Simulation summary

Formula & Space group & System & Method & Remark & Result & observed \\
\hline
rhombohedral Y2CoCrO6 & R-3, no. 148 & keeping the La2CoCrO6 lattice & DFT (r2SCAN) & - & maximum local spin moment 2.651 Bohr magnetons & - \\
monoclinic PdTa2Se6 & C2/m, no. 12 & - & rev-vdW-DF2 & - & formation energy -0.59 eV atom⁻¹ & - \\
cubic KCaTa2O6 & Fm-3m, no. 225 & - & DFT (r2SCAN) & - & average volume per atom 12.8 Å³/atom & - \\
trigonal Ti3PtS6Se2 & P3m1, no. 156 & - & rev-vdW-DF2 & - & computed band gap Eg 0.00 eV & - \\
NaAu3ZrSe2S2 & Cmm2 & - & r2SCAN0+SOC & - & reflectance at 589 nm 25.86 %; RI at 589 nm 3.049; optical extinction coefficient at a wavelength of 589 nm 0.238; RI at 193 nm 1.958; optical extinction coefficient at a wavelength of 193 nm 1.603 & - \\
rhombohedral mercury sulfide (HgS) & R3m, no. 160 & - & hybrid DFT (HSE06) & - & computed minimum direct energy gap 0.430 eV; hole eff. mass (directional harmonic avg.) 0.145 mₑ & HgS (cinnabar (alpha), P3121): band gap = 2.1 eV (direct) \\
orthorhombic Ti3V3MoCo & Fmm2, no. 42 & - & DFT-PBEsol & - & average volume per atom 14.0 Å³/atom & - \\
NbPb2S5Se & P3m1 & - & hybrid DFT (HSE06) & - & computed band gap Eg 0.00 eV & - \\
tetragonal Fe3PtNi12 & P4/mmm, no. 123 & - & DFT-PBEsol & without LO-TO splitting & highest optical phonon frequency at Γ 291 cm-1 & - \\
tetragonal Sc2AgCu2 & I4/mmm, no. 139 & - & hybrid DFT (HSE06) & - & computed band gap Eg 0.00 eV & - \\
MnAs2O6 & P-31m & spins up-up-down & PBEsol+SOC & - & total magnetic moment per atom 0.19 μB per atom & - \\
cubic FeAl12 & Im-3, no. 204 & - & SevenNet-l3i5 (machine-learned potential) & - & average volume per atom 16.0 Å³/atom & - \\